Ir5Rh3 (P4/mmm) by HSE → DOS within ~0.2 eV of EF 0.747 states/eV per atom